Simulation summary

- Co occupying W sites at the (211) twin boundary of C11b WSi2, most open W substitutional site, solute coverage 1/0.85 nm⁻²: r2SCAN meta-GGA (remark: not checked against measurements) segregation energy from a substitutional site in bulk WSi2 (negative if bound) -0.22 eV
- wurtzite AlN (P63mc), Hf on Al's site next to Hf on Al's site, charge 0, spin 1, about Cs symmetry, nucleus: Al with 4 N at 1.88 to 1.89 Å, 3.27 Å from the atom with the most spin, mean of 2 alike: HSE06 hybrid DFT (remark: the ground state is unsure) quadrupole coupling eQVzz/h of ²⁷Al 1.67 MHz, field-gradient asymmetry η 0.44, net spin on the atom (in its Voronoi cell) 0.008 electrons, net s spin on the atom (in its PAW sphere) 0.002 electrons, net p spin on the atom (in its PAW sphere) 0.003 electrons, net d spin on the atom (in its PAW sphere) 0.001 electrons
- m-ZrO2, Co_Zr, charge +1, spin 2, about C1 symmetry, nucleus: O with 1 Co at 1.73 Å and 2 Zr at 2.25 to 2.26 Å, 1.73 Å from the atom with the most spin: PBEsol on HSE06 geometries (remark: a lower, rearranged state exists; the ground state is unsure; another electronic state than HSE06's) isotropic ¹⁷O hyperfine coupling a -6.42 MHz, axial ¹⁷O hyperfine coupling b (A∥ = a + 2b) -7.97 MHz, quadrupole coupling eQVzz/h of ¹⁷O -2.99 MHz, net spin on the atom (in its Voronoi cell) 0.419 electrons
- orthorhombic IrSi (#62), vacancy-mediated vanadium diffusion, substitutional on the Ir site, paired with an Ir vacancy, b < a < c setting, chemical potentials limited by the elemental phases or spontaneous vacancy formation, competing compounds neglected: r2SCAN meta-GGA (remark: this method missed its lab check; an upper bound; diffusion in real samples may be far faster) activation energy of diffusion with equilibrium vacancies (Ir-rich) 4.89 eV, activation energy of diffusion with equilibrium vacancies (Si-rich) 3.43 eV
- monoclinic HfO2 (#14), Li_i-In_Hf associate, charge -1, spin 1/2, about C1 symmetry, nucleus: Hf with 7 O at 2.08 to 2.24 Å, 3.23 Å from the atom with the most spin: PBEsol on HSE06 geometries (remark: hardly checked against measurements for such a metal; this charge is never the stable one; the orbital term is left out, and may be large; the isotropic part lacks core polarization) isotropic ¹⁷⁷Hf hyperfine coupling a -10.2 MHz, axial ¹⁷⁷Hf hyperfine coupling b (A∥ = a + 2b) 4.97 MHz
- the gas-phase protolysis Ta(NH2)3Cl2 + NH3 → Ta(NH2)4Cl + HCl: r²SCAN-D4//ωB97X-D3(BJ) (remark: the same calculation in ωB97M-V missed its lab check on activation energies; the saddle lies below the separated products) activation enthalpy at 298 K (from separated reactants, singlet path) 30.2 kJ/mol
- cleavage of the Ga–N bond by aqueous HF2⁻ in the GaF2(H2O)-NHGa(OH)2(H2O) cluster model of GaN, 3 added explicit waters, c(etchant) = 1 mol/L, via initial addition of the new group to the metal: r²SCAN-D4/SMD//B3LYP-D4 (remark: this method missed its lab check; rough, as its top isn't a saddle; the metal has fewer neighbors than in many solids, so may react far more easily than its film; the metal may hold too few waters; ωB97M-V's barriers on metals are below measured ones; forms with a further bridge, which can be much lower, were left out) Gibbs energy barrier at 25 °C (largest rise from the reactants or any minimum reached first) 60.4 kJ/mol, log10 of the Eyring rate per bond in s⁻¹ (25 °C, 1 mol/L of etchant) 2.2
- bare zinc-blende ZnS(110), C atom (bonded to O and 2 C; one of 2 alike) of intact adsorbed acetylacetone (enol), coverage = 0.82/nm2: r²SCAN ΔSCF on r²SCAN+rVV10 geometries (remark: its lab check passed, but had no case like this; less sure, as electrons probably drifted into a level that the hole pulls down) core-level C 1s binding energy (from the vacuum level of the adsorbate-free surface, calibrated to one measured line) 292.94 eV
- the gas-phase ligand exchange WH2Cp2 + TiCl4 → WHCp2Cl + TiHCl3: transition-state theory with Eckart tunneling on PBE0-D3(BJ)//ωB97X-D3(BJ) (remark: not checked against measurements) log10 of the rate constant in cm³ molecule⁻¹ s⁻¹ (100 °C, high-pressure limit) -26.6, log10 of the rate constant in cm³ molecule⁻¹ s⁻¹ (200 °C, high-pressure limit) -24.3, log10 of the rate constant in cm³ molecule⁻¹ s⁻¹ (300 °C, high-pressure limit) -22.7, log10 of the rate constant in cm³ molecule⁻¹ s⁻¹ (400 °C, high-pressure limit) -21.6
- amorphous As2Se3, reaction As-As + HF → As-F + H-As of one molecule with one As-As bond, lowest found in a search over such bonds: rev-vdW-DF2 on r²SCAN+rVV10 geometries (remark: the same calculation in r2SCAN+rVV10 missed its lab check on reaction energies; a learned potential made the glass) reaction energy (from the free gas and the empty glass, negative if favourable) 0.00 eV
- orthorhombic MoN (#62), vacancy-mediated germanium diffusion, on the Mo site, paired with a V_Mo, axes b < c < a: optB86b-vdW on r²SCAN geometries (remark: not checked against measurements; the perfect host can distort, which makes this less sure; a structure wasn't relaxed in its final electronic state; activation energies built on it missed their lab check) migration barrier (along [010]) 2.90 eV, upper bound on the migration barrier (in all three dimensions) 3.43 eV, top of the highest hop in which the guest moves (above the lowest guest-vacancy pair) 2.90 eV
- N2H4* → 2 NH2* on N(CH3)2-precovered Mo(110) (2.7 N(CH3)2/nm²), A = 1.12 nm²: r²SCAN+rVV10//rev-vdW-DF2 (remark: the same calculation in rev-vdW-DF2 missed its lab check on clean surfaces' barriers) activation barrier from the adsorbed reactant 0.25 eV, reverse activation barrier from the separately adsorbed products 3.39 eV, energy of the transition state less that on the clean surface, both relative to the gas 0.29 eV